Simulation summary

crystal  space group  theory  g(E_F) [per eV per atom]
AgAu5  Amm2  r²SCAN  0.26
cubic BaLaB12  Fm-3m  r²SCAN  0.073